First-principles data

crystal; space group; system; functional; remark; result
SrF2; Fm-3m; fluorite-type structure, in tension along [110], other stresses relaxed; r²SCAN; -; "true tensile stress (at 1% tensile strain) 0.89 GPa; true tensile stress (at 2.5% tensile strain) 2.18 GPa; true tensile stress (at 5% tensile strain) 4.22 GPa; true tensile stress (at 7.5% tensile strain) 6.03 GPa; true tensile stress (at 10% tensile strain) 7.61 GPa; true tensile stress (at 12.5% tensile strain) 8.91 GPa"
H_i near the a-La2O3/a-SiO2 interface; -; 5.3 Å from interface 2 in a-La2O3, bonded to 1 O for q = +1 and to 3 La for q = -1; HSE06; "one site in one model; not converged with the cell's size; this method missed its lab check"; "transition level above valence band of amorphous La2O3 (+1/-1) 3.26 eV; transition level below conduction band of amorphous La2O3 (+1/-1) 1.47 eV; transition level above valence band of amorphous SiO2 (+1/-1) 5.33 eV; transition level below conduction band of amorphous SiO2 (+1/-1) 2.15 eV"
SiHCl2 adsorption on NiSi(111) terminated by both Ni and Si, bearing 1.9 preadsorbed ethylcyclopentadienyl ligands per nm²; -; cell cross-section 1.54 nm^2; optB88-vdW//rev-vdW-DF2; the same calculation in rev-vdW-DF2 missed its lab check on clean surfaces; formation energy (against HCl(g), SiH4(g) and H2(g)) -2.93 eV
zincblende Si0.5Ge0.5; F-43m; Nb on the Si site, ordered alloy, lowest-energy configuration for each charge state; HSE06; not checked against measurements; "transition level above valence band (+1/0) 0.10 eV; pressure coefficient of the transition level's height above the valence band (+1/0) 59 meV/GPa; pressure coefficient of the transition level's depth below the conduction band (+1/0) -77 meV/GPa"
β-silicon nitride; -; Al–vacancy complex (Al_Si–V_N), N sublattice position coordinated by 3 Si atoms, mean separation 1.73 Å, total spin magnetization 0 μB (charge state 0), 1 μB (charge state -1); DD-r²SCAN; such values missed their lab check; "relaxation energy (charge 0, from the geometry of charge -1) 1.09 eV; Huang Rhys factor (charge 0, from the geometry of charge -1) 31; effective phonon energy (charge 0, along the 0/-1 configuration coordinate) 31 meV; relaxation energy (charge -1, from the geometry of charge 0) 1.21 eV; Huang Rhys factor (charge -1, from the geometry of charge 0) 28; effective phonon energy (charge -1, along the 0/-1 configuration coordinate) 38 meV"
surface reaction CH3O_ads → CH3_ads + O_ads on tetragonal MoSi2(110) terminated by both Mo and Si atoms; -; -; harmonic transition-state theory on RPBE//rev-vdW-DF2; -; "log10 of the forward rate constant in s⁻¹ (200 °C) -1.8; log10 of the forward rate constant in s⁻¹ (300 °C) 0.7; log10 of the forward rate constant in s⁻¹ (400 °C) 2.5; log10 of the backward rate constant in s⁻¹ (300 °C, per site at unit coverages) -3.7"
8-formula-unit perovskite BaTiO3 cell containing 2 Nd in place of Ba and 1 vacant Ba site; -; lowest-energy configuration found, zero stress, space group P4mm, pseudocubic axes with a ≤ b ≤ c; r²SCAN+rVV10; "this method missed its lab check; the cell is polar, so this may be a frozen ferroelectric's response"; "soft-mode frequency along a 42 cm-1; soft-mode frequency along b 42 cm-1; soft-mode frequency along c 81 cm-1; soft-mode share of the ionic permittivity along a 0.90; soft-mode share of the ionic permittivity along b 0.90; soft-mode share of the ionic permittivity along c 0.17"
rutile tin dioxide; P4_2/mnm; N–Zn complex (N_O–Zn_Sn), charge +2, spin 1/2, about C1 symmetry, nucleus: O with 1 N at 1.35 Å and 2 Sn at 2.14 to 2.30 Å, 1.35 Å from the atom with the most spin; HSE06; -; "isotropic ¹⁷O hyperfine coupling a -23.8 MHz; axial ¹⁷O hyperfine coupling b (A∥ = a + 2b) -32.9 MHz; quadrupole coupling eQVzz/h of ¹⁷O -11.3 MHz; field-gradient asymmetry η 0.32; net spin on the atom (in its Voronoi cell) 0.180 electrons; net s spin on the atom (in its PAW sphere) 0.004 electrons"
cubic yttria; -; oxygen–yttrium divacancy (V_O–V_Y), charge -3, on the Y site with 6 O at 2.28 Å, atom: O with 3 Y at 2.13 to 2.24 Å, 2.6 Å from the defect; r²SCAN; the vacancy's electrons may be shared out unevenly; "Bader charge of O (ground state) -1.43 e; change in the Bader charge of O (from the perfect crystal) 0.04 e"
uncovered amorphous Al2O3 surface; -; one impact of a neutral 35 eV Ar atom, normal incidence, aim offset 0.1 Å from the highest Al atom, miss distances 0.10 Å from Al 0.5 Å under the top and 1.69 Å from O at the top, slab 0 K; RPBE on r²SCAN geometries; "not checked against measurements; one trajectory, not a mean; a learned potential made the glass"; lasting energy change (of the relaxed slab and whatever left it, at rest, over the untouched slab and the free projectile) 0.29 eV
wurtzite GaN; P63mc; Zn on Ga's site next to Zn on Ga's site, charge 0, spin 1, about Cs symmetry, nucleus: Ga with 4 N at 1.92 to 1.97 Å, 3.3 Å from the atom with the most spin; DD-PBE0 on HSE06 geometries; probably depends on the cell's size; "quadrupole coupling eQVzz/h of ⁶⁹Ga -10.6 MHz; net spin on the atom (in its Voronoi cell) 0.000 electrons"
amorphous oxide of In and Zn in the atomic ratio 5:1; -; "Zn atom (bonded to 4 O; 3.92 Å from the defect) at an O vacancy holding one H (charge -1; as H on metal; the missing O was bonded to 4 In; nearest metals In at 1.7 Å, In at 2.4 Å, In at 2.4 Å, In at 2.8 Å and Zn at 3.4 Å)"; HSE06 on r²SCAN geometries; "such values missed their lab check; a learned potential made the glass; metals trap two of the electrons, and in HSE06 such forms are almost never as stable as charge +1"; quadrupole coupling C_Q of ⁶⁷Zn -22.5 MHz
Si3H8* dissociation to SiH3SiH2* and SiH3* on Si-precovered, Si-terminated Mo3Si(110) (8.9 added atoms/nm²); -; cell cross-section 1.35 nm^2; RPBE//rev-vdW-DF2; -; "reverse activation barrier from the separately adsorbed products 2.10 eV; energy of the transition state relative to the gas-phase reactant 1.20 eV"
zincblende gallium phosphide; F-43m; Y on the Ga site, ground-state structure at each charge state q; DD-r²SCAN; not checked against measurements; isotropic principal value of the elastic dipole (positive if it expands the crystal) (charge 0) 11.2 eV
clean GaAs(110); -; "reaction CCl4(g) → CCl3* + Cl* (dissociative adsorption; CCl3 goes to the As atom and Cl to the Ga atom) at two bonded surface atoms (bare Ga and bare As), 1.35 nm² cell"; rev-vdW-DF2//r²SCAN+rVV10; r2SCAN+rVV10 missed its lab check on barriers; "activation barrier (from the adsorbed state) 0.40 eV; transition-state energy (relative to the separated reactants) 0.02 eV; reverse barrier 1.90 eV; overall barrier (largest rise from any state to a later one) 0.40 eV"
gaseous MgCp(SiH3); -; name: (cyclopentadienyl)(silyl)magnesium; binary-encounter-Bethe (BEB) theory on Hartree-Fock orbitals with an ωB97M-V threshold; not checked against measurements; "electron-impact ionization rate coefficient (Maxwellian electrons, kT = 2 eV) 9.2e-16 m³/s; electron-impact ionization rate coefficient (Maxwellian electrons, kT = 3 eV) 6e-15 m³/s; electron-impact ionization rate coefficient (Maxwellian electrons, kT = 5 eV) 3.3e-14 m³/s; electron-impact ionization rate coefficient (Maxwellian electrons, kT = 10 eV) 1.5e-13 m³/s"
amorphous oxide of Ga and Zn in the atomic ratio 5:1; -; "O atom (bonded to 2 Ga and 1 Zn; 2.67 Å from the defect) at an O vacancy with one H 4.0 Å away (charge +1; as H on metal; the missing O was bonded to 3 Ga; the metals nearest to the vacant site are Ga at 1.7 Å, Ga at 2.1 Å, Ga at 2.4 Å, Ga at 3.0 Å and Ga at 3.4 Å)"; LAK on r²SCAN geometries; "such values missed their lab check; a learned potential made the glass; includes a lasting rearrangement of the glass"; quadrupole coupling C_Q of ¹⁷O -5.30 MHz
amorphous Ga-Zn oxide (Ga:Zn = 2:1); -; "Ga atom (with a share of the trapped electrons; neighbours O at 1.88, 1.93 and 1.98 Å; H at 2.05 Å; nearest metal Ga at 2.42 Å; 1.47 Å from the defect) at an O vacancy holding one H (charge -1; as H on metal; the missing O was bonded to 3 Ga; nearest metals Ga at 1.5 Å, Ga at 1.7 Å, Ga at 2.1 Å, Zn at 3.6 Å and Ga at 3.6 Å)"; r²SCAN; "not checked against measurements; a learned potential made the glass; metals trap two of the electrons; without the cell's charged background, about 0.2 eV higher per unit of positive charge; with the core hole its sign may differ"; "initial-state Ga 1s binding-energy shift (relative to its element's mean in the defect-free film) 0.04 eV; initial-state Ga 1s binding-energy shift (relative to the same atom without the defect) -0.40 eV"
hafnon (hafnium silicate); -; Cu on the Hf site, -1 charge state, total spin 1, close to C2v; PBEsol on HSE06 geometries; -; "net spin on all the Cu atoms 0.94 electrons; net spin on all the Hf atoms 0.01 electrons; net spin on all the O atoms 1.03 electrons; net spin on all the Si atoms 0.02 electrons"
YAl3N4; Cm; Ru interstitial defect, ordered alloy; r²SCAN with HSE06 band edges; "a lower state may be missing; the guest may have taken a host atom's site; such peaks were too low in GaN"; emission peak if radiative (electron capture at charge +2) 1.05 eV
gaseous TaCl4(dmp); -; name: tetrachloro(3-dimethylaminopropyl)tantalum; binary-encounter-Bethe (BEB) theory on G0W0 levels//ωB97X-D3(BJ); not checked against measurements; "electron-impact ionization rate coefficient (Maxwellian electrons, kT = 2 eV) 7.5e-16 m³/s; electron-impact ionization rate coefficient (Maxwellian electrons, kT = 3 eV) 6.8e-15 m³/s; electron-impact ionization rate coefficient (Maxwellian electrons, kT = 5 eV) 4.7e-14 m³/s; electron-impact ionization rate coefficient (Maxwellian electrons, kT = 10 eV) 2.5e-13 m³/s"
O vacancy near the interface of SiO2 on Si-strained Si0.5Ge0.5(001); -; 0.9 Å into the Si0.5Ge0.5 from interface 1, total charge 0, reaction: Si-Si + H2O → Si-OH + H-Si; RPBE; "one path at one site in one model; the bonds that change differ from those named; the reactants have a lower arrangement; not checked against measurements"; energy of the initial state relative to the neutral site alone and H2O in the gas 0.57 eV
third transition state in the aqueous cleavage of the Ti-O bond of Ti(OH)3-OSi(OH)3 (a cluster model of a silicate of Ti) by HCl; -; "3 further explicit waters, etchant at 1 mol/L, its parts already together, a path on which the metal first binds the new group; at this point: Ti-O breaks"; ωB97M-V/SMD//B3LYP-D4; the vibrations don't confirm a saddle; Ti-O Wiberg bond order (bond to the leaving group) 0.09
Rh(C2H4)2(acetylacetonate) adsorbed on the Rh(211) surface pre-covered by 11.2 H atoms per nm²; -; 1.78 nm² cell, acac: acetylacetonate; rev-vdW-DF2; -; "net Bader charge on the adsorbate -0.02 e; work function change on adsorption -1.18 eV; highest harmonic wavenumber of the adsorbate 3112 cm-1"